Calculated properties

According to DFT-PBEsol, TiZrSr₂O₆ (I4/m) has a lattice constant a of 5.618 Å and a lattice constant c of 8.085 Å.
At the r²SCAN+D4 level, Mg₃CdSTe₃ (Pmm2) shows a shear modulus (Hill average) of 15.29 GPa, a Young's modulus (Hill average) of 41.06 GPa, a Poisson's ratio (Hill average) of 0.342, a longitudinal speed of sound in a polycrystal of 3.954 km/s, a transverse speed of sound in a polycrystal of 1.935 km/s and an elastic Debye temperature of 207.1 K.
According to DFT-PBE, rock-salt ZnO (Fm-3m) has a density of 6.619 g/cm³, a mean distance to the nearest neighbour of 2.169 Å and a mean distance from Zn to its 6 nearest neighbours of 2.169 Å. When it is measured, the density is 6.91 g/cm³ (rock salt).
According to SevenNet-l3i5 (machine-learned potential), the (100) facet of titanium orthosilicate (Cmmm) (6.3 Å thick film) has a surface energy of 0.41 J/m².
At the PBE+U level, KLaTi2O6 (Fm-3m) shows a bulk modulus of 176 GPa.
At the DFT-r2SCAN level, ordered InAs₀.₅Sb₀.₅ (P4̄m2) shows a lattice constant a of 4.477 Å and a lattice constant c of 6.344 Å.
At the rev-vdW-DF2 level, a neutral Te vacancy (next to 3 Mo) in MoTaTe4 (P-6m2) (24-atom cell, from the pure elements) shows a defect formation energy of 3.11 eV.
According to DFT-PBE, SrLi₄B₂O₆ (P4₂/mnm) has a volume of 11.0 Å³ per atom.
At the PBE0 level, HgCdCs₂F₆ (Fm3̄m) shows a calculated band gap of 4.35 eV.
At the DFT-PBEsol level, LiAsSe₂ (C2/m) shows a lattice constant a of 7.695 Å, a lattice constant b of 7.679 Å, a lattice constant c of 5.568 Å, a density of 4.848 g/cm³, a mean distance to the nearest neighbour of 2.493 Å and a β of the conventional cell of 93.23 °.
At the DFT (LDA) level, ZnGaAlO₄ (R3m) shows a mean electron mass of 0.29 electron masses.
At the PBE+D3(BJ) level, As substituting for Te (site 1 of 6) in W2SeTe3 (Pm) (1 in 12) shows a lattice constant a of 6.255 Å, a lattice constant b of 3.403 Å, a lattice constant c of 13.29 Å, a mean distance from the doped site to its 3 nearest neighbours of 2.611 Å and a change in volume per atom of -1.310 %.
According to RPBE, the (001) facet of karrooite (magnesium dititanate) (5.1 Å thick film) has an electron affinity of 2.89 eV.
At the DFT-HSE06 level, a two-dimensional structure of CdCl2-type cadmium bromide (layer count 1) shows a calculated band gap of 4.52 eV. Experiment gives bulk CdBr2 (R-3m) a band gap of 4.5 eV.
According to rev-vdW-DF2, V₃Nb₃As₂ (R32) has a density of states within about 0.4 eV of the Fermi level of 0.662 states/eV per atom.
According to MEAM (force field), Si₇C (P4̄3m) has a volume of 17.6 Å³ per atom.
According to DFT-PBEsol, Ga_Si in β-silicon nitride (P6₃/m) (16.7% Ga-doped) (remark: doubtful) has a net spin moment of the cell of 0.187 μB and a largest spin moment on one atom of 0.052 μB.
According to DFT-HSE06, GaB₃P₄ (P4̄3m) has a calculated band gap of 1.10 eV.
According to r²SCAN+SOC, Al₂Zn₃Pt₃ (Pm) has a density of states within about 0.4 eV of the Fermi level of 0.280 states/eV per atom.
According to SevenNet-0 (machine-learned potential), HgPb₂SnSeTe₃ (Pm) has a volume of 33.2 Å³ per atom.
At the PW91 level, the (100) facet of Si₂CN₄ (Aea2) (13.8 Å thick film) shows a calculated smallest direct gap of 3.777 eV.
According to DFT-PBEsol, the (100) surface of theta-Al2O3 (C2/m) (5.8 Å film) has an electron affinity of 2.87 eV. As measured, Al2O3 (phase not stated) has an electron affinity of 1.92 eV.
According to HSE06@PBE, SnHfO₄ (P4̄2₁m) has a calculated smallest direct gap of 4.062 eV.
According to PET-OMat-S (machine-learned potential), Zn₂HgCdS₄ (P3m1) has an elastic constant C44 of 20.09 GPa, a Poisson's ratio (Hill average) of 0.329, a longitudinal speed of sound in a polycrystal of 4.154 km/s, a transverse speed of sound in a polycrystal of 2.099 km/s and an elastic Debye temperature of 245.4 K.
At the RPBE level, a (101̄0)-oriented film of molybdenum monocarbide (~8 Å thick, outermost C replaced by P) shows a density of states within about 0.2 eV of the Fermi level of 0.652 states/eV per atom.
At the DFT-PBE level, SiGe₃N₄O₂ (P1) shows a mean electron mass of 0.38 electron masses.
According to AM05, Zr substituting for Ti in Hf3TiC4 (Cmmm) (1 in 4) (remark: doubtful: it includes the strain energy of another functional's geometry) has a substitution energy of -0.20 eV.
At the DFT-PBEsol level, the (010) facet of MnP-type palladium monosilicide (Pnma) (6.9 Å thick film) shows a work function of 4.71 eV.
According to HSE06@PBE, Hf₂SrBaO₆ (I4̄2m) has a calculated band gap of 5.63 eV.
At the DFT (LDA) level, the (110) facet of NiW (P4/mmm) (7.5 Å thick film) shows a work function of 4.70 eV.
At the DFT-PBEsol level, the (010) facet of ordered Mg₀.₅Zn₀.₅O (Pmc2₁) (16.8 Å thick film) shows an electron affinity of 3.51 eV.
According to optB88-vdW, the (010) facet of InScYN₃ (Imm2) (9.4 Å thick film) has a calculated band gap of 1.27 eV.